Simulation summary

Formula & Symmetry & System & measured & Method & Theoretical band gap [eV] \\
\hline
CaZn2AlSi (010) & Imm2, orthorhombic & 12.3 Å thick film & - & hybrid DFT (HSE06) & 0.00 \\
CaBiSe2F & P4/nmm, tetragonal & - & - & HSE06+D3(BJ) & 1.14 \\
Ba2Cd2P2BrCl & Pm & - & - & DD-r2SCANH & 2.31 \\
Nb2RuSi2 (100) & P4/mbm, tetragonal & 9.1 Å thick film & - & hybrid DFT (HSE06) & 0.00 \\
BiTeSe4 & P2/m, monoclinic & - & - & HSE06+D3(BJ) & 0.00 \\
Nb5Te & Cmmm & (010) surface, 13.7 Å film & - & hybrid DFT (HSE06) & 0.00 \\
SrAg4 (100) & I4/mmm, tetragonal & 6.4 Å thick film & - & DFT-PBEsol & 0.00 \\
NbRh2Al & - & film with its surfaces parallel to the (110) planes, thickness of about 8 Å, with substitution of the outermost Al by Ga & - & DFT (r2SCAN) & 0.00 \\
CuSbSF2 & Cmcm, orthorhombic & - & - & N12-SX & 3.15 \\
Ca2RhIn3 (10-10) & P6_3/mmc, hexagonal & 10.2 Å thick film & - & hybrid DFT (HSE06) & 0.00 \\
Fe2Co2PtNi (11-20) & P-3m1, trigonal & 8.1 Å thick film & - & hybrid DFT (HSE06) & 0.00 \\
BaCaZn (010) & C2/m, monoclinic & 4.4 Å thick film & - & hybrid DFT (HSE06) & 0.00 \\
Sc3P (010) & Pnma, orthorhombic & 8.3 Å thick film & - & DFT-PBEsol & 0.00 \\
ZrWGe & Pnma, orthorhombic & - & - & hybrid DFT (HSE06) & 0.00 \\
Mg2In7 (0001) & P-31m, trigonal & 21.9 Å thick film & - & HISS & 0.00 \\
Sn2S3Se & C2/m & sheet, 2 layers & - & DFT (r2SCAN) & 1.39 \\
CaCoNiSi2 (100) & I-4m2, tetragonal & 3.9 Å thick film & - & hybrid DFT (HSE06) & 0.00 \\
MoNiSi & Pnma & (100) surface, 8.9 Å film & - & DFT (r2SCAN) & 0.00 \\
Ag3PSe4 & I-42m, tetragonal & - & - & M06-SX & 1.47 \\
InAlBP3 (010) & Imm2, orthorhombic & 9.2 Å thick film & - & hybrid DFT (HSE06) & 0.17 \\
Ru6Ge2Si & P-62m & - & - & hybrid DFT (HSE06) & 0.00 \\
Pd2Ge3 (001) & Pnma, orthorhombic & 6.3 Å thick film & - & hybrid DFT (HSE06) & 0.00 \\
Ir2Si & Pnma & (100) surface, 10.5 Å film & - & DFT-PBEsol & 0.00 \\
Ca3MgB16 & Pm, monoclinic & - & - & DFT-PBEsol & 0.00 \\
Mg5CdSSe5 & P31m, trigonal & - & - & DFT-PBEsol & 2.26 \\
TaMo2N3 (10-10) & P-31m, trigonal & 8.6 Å thick film & - & HSEsol & 0.00 \\
BaScAuTe3 & P2_1/m, monoclinic & - & - & HSEsol & 0.70 \\
LaBiTe (100) & Pnma, orthorhombic & 12.0 Å thick film & - & MS1 & 0.00 \\
MoWVReS8 & Cm, monoclinic & - & - & HSE06+D3(BJ) & 1.00 \\
Au5Ag6Ga & - & film with its surfaces parallel to the (001) planes, ~12 Å thick ({110} of the parent tetragonal lattice), outermost Ag replaced by In & - & hybrid DFT (HSE06) & 0.00 \\
Ag2SnSe3 (010) & Imm2, orthorhombic & 18.9 Å thick film & bulk Ag2SnSe3 (phase not stated): band gap 0.81 eV (293 K, photoelectric gap, photoconductivity) & DFT-PBEsol & 0.00 \\
Ag4Cu3 (110) & C2/m, monoclinic & 10.9 Å thick film & - & DFT (LDA) & 0.00 \\